Calculated properties

Compound & Symmetry & Functional & Drude plasma frequency [eV] & v$_{F}$,rms [×10⁵ m/s] & Figure of merit ρ$_{0λ}$ [×10⁻¹⁶ Ω m²] & Lowest Drude plasma frequency [eV] & Plasma frequency along the direction where it is highest [eV] & Resistivity–mean free path product along the best axis [×10⁻¹⁶ Ω m²] \\
\hline
C$_{2}$GeMo$_{4}$Sn & P-6m2 & r²SCAN & 4.46 & 4.37 & 11.2 & 3.36 & 4.92 & 9.12 \\
YZr & Pmmn & r²SCAN & 2.57 & 2.53 & 20.5 & 1.74 & 3.29 & 12.9 \\
Al$_{2}$Ga$_{7}$Zn$_{2}$ & C2/m & r²SCAN & 7.30 & 10.6 & 10.4 & 6.31 & 8.50 & 7.99 \\
Ag$_{5}$Au$_{4}$Zn$_{4}$ & I4/m & r²SCAN & 6.91 & 10.9 & 11.7 & 6.89 & 6.93 & 11.6 \\
LuNiSn$_{4}$ & Cmmm & r²SCAN & 4.31 & 6.67 & 19.9 & 2.49 & 5.25 & 13.5 \\
Ir$_{3}$La$_{2}$MnSb$_{4}$ & P-4m2 & r²SCAN & 3.40 & 4.84 & 22.3 & 2.14 & 3.87 & 17.4 \\
Ca$_{3}$Ga$_{4}$Ni$_{2}$ & C2/m & r²SCAN & 3.03 & 3.89 & 22.0 & 2.10 & 3.80 & 14.6 \\
AuCuNi$_{2}$Zn$_{4}$ & R-3m & r²SCAN & 6.61 & 7.56 & 8.92 & 5.92 & 6.92 & 8.29 \\